First-principles data

When a (11$\bar{2}$0) slab of magnesium zinc sulfide (MgZn$_{4}$S$_{5}$) (space group R3m) (d$_{slab}$ = 3.9 Å) is calculated with DFT (PBEsol) (remark: doubtful: it includes the strain energy of another functional's geometry), the surface formation energy is 0.44 J m⁻².
We ran PET-OMat-S (machine-learned potential) on TiMoN (space group I41md) (remark: without LO-TO splitting) and found that its highest optical phonon frequency at Γ is 612 1/cm.
We ran r2SCAN meta-GGA on ScLuSiGeO$_{7}$ (space group P1) (remark: doubtful: it includes the strain energy of another functional's geometry) and found that its ΔH$_{mix}$ relative to LuScSi$_{2}$O$_{7}$ (C2) and LuScGe$_{2}$O$_{7}$ (C2) is 6.205 meV atom⁻¹.
We ran rev-vdW-DF2 on a two-dimensional structure of Ni$_{3}$Cl$_{5}$Br (space group Cm) (1 monolayer) (remark: doubtful) and found that its CBM depth below vacuum is 5.72 eV.
When a (10$\bar{1}$0) slab of NiAs-type MoN (d$_{slab}$ = 5.0 Å) is calculated with DFT (PBE) (remark: doubtful: it includes the strain energy of another functional's geometry), the surface formation energy is 0.59 J m⁻².
We ran DFT-LDA on a sheet of InNbP2Br2 (space group Pm) (1 layer) (remark: doubtful: it includes the strain energy of another functional's geometry) and found that its formation enthalpy is -0.40 eV per atom.
When Pt2O2SeS (space group Pm) is calculated with r2SCAN+rVV10, the theoretical band gap is 0.59 eV.
We ran DFT (PBEsol) on Ta$_{4}$V intermetallic (space group Fmmm) and found that its length of lattice vector a is 3.245 angstrom, its cell length b is 4.603 angstrom, its c-axis lattice parameter is 22.44 angstrom, its crystal density is 15.35 g cm⁻³, its mean distance to the closest neighbouring atom is 2.710 angstrom and its smallest interatomic separation is 2.639 angstrom.
We ran PET-OMat-S (machine-learned potential) on neutral Al on the In site (Al$_{In}$) in indium gallium aluminum antimonide (InGa$_{2}$AlSb$_{4}$) (space group Pmm2) (32-atom supercell at -2.25% (100) epitaxial strain ({100} in tetragonal indexing), pure-element chemical potentials) and found that its formation energy is -0.26 eV.
We ran optB88-vdW on a (001) slab of calcium copper oxide (Ca$_{2}$CuO$_{3}$) (space group Immm) (d$_{slab}$ = 12.0 Å) and found that its electron work function is 2.86 eV.
When As substituting for O (site 1 of 3) in Ta2O5 (space group Pbam) (1 in 20) is calculated with HSE06@PBE, the theoretical largest gap near E$_{F}$ is 2.017 eV, the theoretical electronic gap between occupied and empty levels is 2.017 eV, the total spin moment per cell is 1 Bohr magnetons and the largest local magnetic moment (spin contribution) is 0.308 Bohr magnetons. Measurements on undoped Ta2O5 (phase not stated) find a band gap of 4.0 eV.
When Pt2Ga3 (space group P-3m1) is calculated with PET-OMAD-S (machine-learned potential), the formation enthalpy is -0.60 eV per atom.